Computed values

Task: estimate the SevenNet-l3i5 (machine-learned potential) result for a neutral Te vacancy (site 3 of 4) in AuSn3Te4 (R3m) (32-atom cell, from the pure elements).
Answer: defect formation energy 1.0 eV